Simulation summary

Na2Zn2W2O9 in P-3c1 by HSE06 => calculated E_g 4.33 eV